With DFT (r2SCAN), we obtain for a neutral Zr vacancy (site 3 of 3) in Zr3Ta3Al2C4 [P3m1] (36-atom cell) an average outward displacement of the defect's nearest neighbors of 0.074 angstrom and a maximum host-atom displacement of 0.096 angstrom.

Calculations on neutral antisite Sc on the Ir sublattice (Sc_Ir) in Sc5Ir3 [P63/mcm, no. 193] (32-atom cell) with DFT (r2SCAN) (remark: doubtful: the result may have an error that comes from the set-up or the analysis) yield an average outward displacement of the defect's nearest neighbors of 0.098 angstrom.

With DFT (r2SCAN), we obtain for a neutral Pb vacancy (site 2 of 3) in Pb3CdSnS5 [Cm] (30-atom cell) an average outward displacement of the defect's nearest neighbors of 0.115 angstrom and a maximum host-atom displacement of 0.340 angstrom.

With r²SCAN+rVV10, we obtain for a neutral Se vacancy (site 3 of 7) in TaMo3Se7Te [Cm] (24-atom cell) an average outward displacement of the defect's nearest neighbors of -0.141 angstrom and a maximum host-atom displacement of 0.178 angstrom.

With DFT (r2SCAN), we obtain for a neutral As-on-Sb antisite in La6Sb2AsTe3 [P-1] (36-atom cell) an average outward displacement of the defect's nearest neighbors of -0.118 angstrom and a maximum host-atom displacement of 0.132 angstrom.

With DFT (r2SCAN), we obtain for a neutral vacant Al site (Va_Al) (site 3 of 4) in InGaAl2N4 [Pm, no. 6] (32-atom cell) (remark: doubtful: the cell, or its vacuum, may be too small for this result) an average outward displacement of the defect's nearest neighbors of 0.458 angstrom and a maximum host-atom displacement of 0.863 angstrom.

Calculations on a neutral Se vacancy (site 7 of 7) in In4Ga4Se7Te [P1] (32-atom cell) with r²SCAN+D3(BJ) yield an average outward displacement of the defect's nearest neighbors of -0.122 angstrom and a maximum host-atom displacement of 0.511 angstrom.

With DFT (r2SCAN), we obtain for a neutral Mn-on-As antisite (site 2 of 2) in MnHfAs2O8 [I-4m2] (36-atom cell) (remark: not the ground state) an average outward displacement of the defect's nearest neighbors of 0.016 angstrom and a maximum host-atom displacement of 0.035 angstrom.

Calculations on a neutral vacant Ti site (Va_Ti) (site 2 of 3) in ZrTi3Sb2P2 [P3m1, no. 156] (32-atom cell) with DFT (r2SCAN) yield an average outward displacement of the defect's nearest neighbors of -0.023 angstrom and a maximum host-atom displacement of 0.051 angstrom.

With DFT (r2SCAN), we obtain for neutral antisite C on the Si sublattice (C_Si) in CeCr2CSi2 [P4/mmm, no. 123] (24-atom cell) an average outward displacement of the defect's nearest neighbors of -0.050 angstrom and a maximum host-atom displacement of 0.111 angstrom.

With DFT (r2SCAN), we obtain for a neutral Ag vacancy (site 5 of 7) in Au3Ag7In2 [P3m1] (48-atom cell) an average outward displacement of the defect's nearest neighbors of -0.034 angstrom and a maximum host-atom displacement of 0.077 angstrom.

Calculations on neutral antisite Ag on the Ga sublattice (Ag_Ga) in AgCu2GaS4 [Pmn21, no. 31] (32-atom cell) with DFT (r2SCAN) yield an average outward displacement of the defect's nearest neighbors of 0.147 angstrom and a maximum host-atom displacement of 0.174 angstrom.

With DFT (r2SCAN), we obtain for a neutral vacant Sr site (Va_Sr) in Sr2CaZn9 [C2/m, no. 12] (36-atom cell) an average outward displacement of the defect's nearest neighbors of -0.007 angstrom and a maximum host-atom displacement of 0.404 angstrom.

With DFT (r2SCAN), we obtain for a neutral N vacancy (next to 3 Cr and 3 Ti) in Ti3Cr2C2N3 [R-3m] (40-atom cell) an average outward displacement of the defect's nearest neighbors of 0.049 angstrom and a maximum host-atom displacement of 0.070 angstrom.

With DFT (r2SCAN), we obtain for a neutral vacant Hf site (Va_Hf) (site 1 of 3) in Hf5Ga2N3 [R-3m, no. 166] (40-atom cell) an average outward displacement of the defect's nearest neighbors of 0.127 angstrom and a maximum host-atom displacement of 0.129 angstrom.

With DFT-PBEsol, we obtain for neutral antisite Sc on the Au sublattice (Sc_Au) (next to 3 Au, 12 Ni and 1 Sc) in ScNi8Au3 [R3m, no. 160] (36-atom cell) an average outward displacement of the defect's nearest neighbors of -0.001 angstrom and a maximum host-atom displacement of 0.075 angstrom.